According to r2SCAN meta-GGA, Zn₂GaSbO₆ [R3] (remark: signs depend on the cell's orientation) has an electronic contribution to the electro-optic coefficient r13 of -0.26 pm/V, an electronic contribution to the electro-optic coefficient r51 of -0.27 pm/V, an electronic contribution to the electro-optic coefficient r11 of -0.14 pm/V, an electronic contribution to the electro-optic coefficient r22 of -0.11 pm/V, an electronic contribution to the electro-optic coefficient r33 of 0.04 pm/V and an electronic contribution to the electro-optic coefficient r41 of 0.00 pm/V.